Computed values

[RPA@PBEsol] CrMn2Pd (Fm-3m) (remark: doubtful: it includes the strain energy of another functional's geometry): formation enthalpy = -0.07 eV/atom
[BLYP] ScNbN2 (P-6m2) (remark: doubtful: it includes the strain energy of another functional's geometry): formation enthalpy = -1.68 eV/atom
[GGA-PBEsol] Sn3Si4Ge7 (R3m), R3m order with 43% unlike pairs: formation enthalpy = 0.08 eV/atom
[r²SCAN] Mg3TeSe2 (Immm): formation enthalpy = -1.27 eV/atom
[HSE] AuRhS2 (P2/c): formation enthalpy = -0.52 eV/atom
[HSE] La2Ru3Pd4 (Fmmm) (remark: doubtful: it includes the strain energy of another functional's geometry): formation enthalpy = -0.45 eV/atom
[r2SCAN+D3(BJ)] LaLuSi2 (Amm2): formation enthalpy = -0.78 eV/atom
[MACE-MPA-0 (machine-learned potential)] V5Mo (P-3m1): formation enthalpy = -0.05 eV/atom
[RPA@r2SCAN] germanium(II) selenide (Pmma): formation enthalpy = -0.18 eV/atom [experiment: GeSe (Pnma): formation enthalpy = -50.3 kJ/mol (298.15 K)]
[PET-OMat-S (machine-learned potential)] SrMnNiGa2 (C2): formation enthalpy = -0.23 eV/atom
[BLYP] LaNiO6I (P312): formation enthalpy = -1.25 eV/atom
[HSE] Be2Ag4SiGeS8 (Amm2) (remark: doubtful: it includes the strain energy of another functional's geometry): formation enthalpy = -0.53 eV/atom
[PET-MAD-S 1.6+D3(BJ) (machine-learned potential)] TiSe5 (Cmcm): formation enthalpy = -0.66 eV/atom
[TPSS] HfSnS4 (P-4m2) (remark: doubtful: it includes the strain energy of another functional's geometry): formation enthalpy = -1.00 eV/atom
[r²SCAN] Chevrel-phase Mo6AgSe8: formation enthalpy = -0.56 eV/atom
[GGA-PBEsol] Mn2Hg5Ga (Pbam) (remark: not the ground state): formation enthalpy = 0.19 eV/atom
[r²SCAN] Rb2BaPb2Te4 (C2/m) (remark: doubtful: it includes the strain energy of another functional's geometry): formation enthalpy = -1.08 eV/atom
[rev-vdW-DF2] Sr2MgBr6 (C2/m): formation enthalpy = -2.16 eV/atom
[SCAN] In4N2AsSb (P-4m2) (remark: doubtful: it includes the strain energy of another functional's geometry): formation enthalpy = 0.12 eV/atom
[GGA-PBEsol] ordered GaP0.2As0.8 (R-3m): formation enthalpy = -0.05 eV/atom
[PET-OMat-S (machine-learned potential)] Ir2Co2PdAl5 (C2/m): formation enthalpy = -0.76 eV/atom
[r²SCAN] MnFePtNi (Imm2) (remark: doubtful: it relaxed to a cell whose proportions differ from the given one's by over 8%): formation enthalpy = -0.25 eV/atom
[GGA-PBEsol] Zr3NbSi2 (Cmcm): formation enthalpy = -0.80 eV/atom
[RPA@r2SCAN] PtBr2I2 (Cmmm): formation enthalpy = -0.39 eV/atom